Calculated properties

crystal  method  shortest bond from adsorbate Ir to surface Ir [Å]  shortest bond from adsorbate C to surface Ir [Å]  shortest bond from adsorbate O to surface Ir [Å]  longest Ir-C bond length within the adsorbate [Å]  longest C-C bond length within the adsorbate [Å]  Ir-O bond length within the adsorbate [Å]
adsorbed IrO(CH₂CHCHCH₂) on Ir(211)  rev-vdW-DF2  2.62  2.10  1.91  2.17  1.49  1.98